Simulation summary

According to r2SCAN+rVV10, the reaction Si-H* + RuO4 → Si-(RuO4·H)* on H/Si(110) (1 H on each first-layer Si) (1.25 nm² of surface per supercell) has a H-O distance at the transition state (a bond that the reaction forms) of 1.79 Å, a O-Si distance at the transition state (a bond that the reaction forms) of 2.40 Å, a Si-H distance at the transition state (a bond that the reaction breaks) of 1.54 Å, a lower bound on the transition state's imaginary frequency of 130 cm-1 and a zero-point correction to the transition-state energy (relative to the separated reactants) of -0.02 eV.

According to r2SCAN+rVV10, the reaction O-H* + MoO2Br2 → O-MoOBr2(OH)* on disordered RuO2 layer on Ru(0001), with 3.8 OH per nm² (a model of ruthenium's native oxide) (1.57 nm² of surface per supercell) (remark: a structure isn't fully relaxed; one patch of a glass that a learned potential made; other bonds change too) has a H-O distance at the transition state (a bond that the reaction forms) of 1.10 Å, a Mo-O distance at the transition state (a bond that the reaction forms) of 1.89 Å, a O-H distance at the transition state (a bond that the reaction breaks) of 1.36 Å and a lower bound on the transition state's imaginary frequency of 422 cm-1.

At the r2SCAN+rVV10 level, the reaction Ru(EtCp)* + H2 → RuH(EtCp)* + H* (with that H on an atom that held the fragment) on methylated amorphous SiO2 (a model of SiOCH), with 2.8 Si-CH3 and 1.4 OH per nm², carrying the product of O-H* + Ru(EtCp)(NC4H4) → O-Ru(EtCp)* + pyrrole (1.45 nm² of surface per supercell) (remark: one patch of a glass that a learned potential made; the reference surface relaxed to a lower form; the slab may have a lower form) shows a H-O distance at the transition state (a bond that the reaction forms) of 1.16 Å, a Ru-H distance at the transition state (a bond that the reaction forms) of 1.76 Å, a H-H distance at the transition state (a bond that the reaction breaks) of 1.15 Å, a lower bound on the transition state's imaginary frequency of 915 cm-1 and a zero-point correction to the transition-state energy (relative to the separated reactants) of 0.07 eV.

According to r2SCAN+rVV10, the reaction C2H5O* + H2O → EtOH + OH* at a full inhibitor layer of ethanol (bound by EtOH + OH* → C2H5O* + H2O; 5.7 per nm²) on wz-CoO(0001) with 5.7 bridging OH nm⁻², as a model of the native oxide on cobalt (1.40 nm² of surface per supercell) (remark: the reference surface relaxed to a lower form) has a H-O distance at the transition state (a bond that the reaction forms) of 1.36 Å, a O-Co distance at the transition state (a bond that the reaction forms) of 2.05 Å, a O-H distance at the transition state (a bond that the reaction breaks) of 1.08 Å, a O-Co distance at the transition state (a bond that the reaction breaks, shortest of 3) of 1.97 Å, a O-Co distance at the transition state (a bond that the reaction breaks, longest of 3) of 2.93 Å and a lower bound on the transition state's imaginary frequency of 70 cm-1.

At the r2SCAN+rVV10 level, the reaction C4H10O3P* + H* → BuPO3H2 at a full inhibitor layer of butylphosphonic acid (bound by BuPO3H2 + OH* → PC4H10O3* + H2O; 1.4 per nm²) on amorphous WO3 with an OH density of 4.1 nm⁻², as a model of native W oxide (1.46 nm² of surface per supercell) (remark: one patch of a glass that a learned potential made; the reference surface relaxed to a lower form) shows a H-O distance at the transition state (a bond that the reaction forms) of 1.14 Å, a O-H distance at the transition state (a bond that the reaction breaks) of 1.27 Å, a O-W distance at the transition state (a bond that the reaction breaks) of 1.97 Å, a lower bound on the transition state's imaginary frequency of 282 cm-1 and a zero-point correction to the activation barrier of -0.10 eV.

According to r2SCAN+rVV10, the reaction MoO2(acac)* + H2 → MoHO(OH)(acac)* on amorphous TiO2 carrying chemisorbed O-MoO2(acac)* (from MoO2(acac)2 + O-H*, Hacac eliminated), 4.1 OH per nm² (1.46 nm² of surface per supercell) (remark: one patch of a glass that a learned potential made; the precursor's own reaction is doubtful) has a H-O distance at the transition state (a bond that the reaction forms) of 1.23 Å, a Mo-H distance at the transition state (a bond that the reaction forms) of 1.91 Å, a H-H distance at the transition state (a bond that the reaction breaks) of 1.01 Å and a lower bound on the transition state's imaginary frequency of 1397 cm-1.

According to r2SCAN+rVV10, the reaction Ru(EtCp)* + H2 → RuH(EtCp)* + H* (with that H on an atom that held the fragment) on a-Ta2O5/O-Ru(EtCp)* with 4.7 OH nm⁻², formed via O-H* + Ru(EtCp)(dmpd) → O-Ru(EtCp)* + Hdmpd (1.27 nm² of surface per supercell) (remark: one patch of a glass that a learned potential made; the precursor's own reaction is doubtful; the slab has a lower form) has a H-O distance at the transition state (a bond that the reaction forms) of 1.15 Å, a Ru-H distance at the transition state (a bond that the reaction forms) of 1.76 Å, a H-H distance at the transition state (a bond that the reaction breaks) of 1.18 Å, a lower bound on the transition state's imaginary frequency of 599 cm-1 and a zero-point correction to the transition-state energy (relative to the separated reactants) of 0.08 eV.